With PBEsol, we obtain for Fe in Im-3m an atomic magnetic moment of Fe of 2.11 μB.